Computed values

[r2SCAN] MnRu4Al5 (No. 123): plasma frequency = 4.85 eV, rms Fermi velocity = 4.48 ×10⁵ m/s, resistivity times mean free path = 10.9 ×10⁻¹⁶ Ω m², lowest plasma frequency = 3.34 eV, highest plasma frequency = 5.45 eV, resistivity times mean free path along best axis = 8.64 ×10⁻¹⁶ Ω m²
[r²SCAN+U] Li4NiRuO6 (No. 5): electron mass (at 9° from the normal to the ab plane) = 5.2 m_e, electron mass (along b) = 7.3 m_e
[r2SCAN] Y2Ti4Cu3N3 (No. 15): plasma frequency = 2.75 eV, rms Fermi velocity = 2.42 ×10⁵ m/s, resistivity times mean free path = 17.3 ×10⁻¹⁶ Ω m², lowest plasma frequency = 1.68 eV, highest plasma frequency = 3.25 eV, resistivity times mean free path along best axis = 12.7 ×10⁻¹⁶ Ω m²
[r²SCAN+rVV10] Li2HfBr6 (No. 163): formation energy = -1.67 eV per atom
[r2SCAN] HgCdOSe (Pca21): bulk modulus = 61 GPa
[r²SCAN+U+rVV10] CrI2·2H2O (No. 12): electrons per atom (filled shells, I 5p) = 5.5, band centre from the valence band top (filled shells, I 5p) = -2.64 eV
[r²SCAN+U] Sr2Ca6Mn8O23 (No. 25): magnetisation = 0.55 T, spin polarisation at Fermi level = 100 %
[r²SCAN+U] CaAgFeF6 (No. 102): electron density of states mass = 43 m_e, effective density of conduction states at 300 K = 7e+21 per cm³, distance to the next conduction band of its spin = 0.00 eV, hole mass = 5.7 m_e, hole density of states mass = 15 m_e, effective density of valence states at 300 K = 1.5e+21 per cm³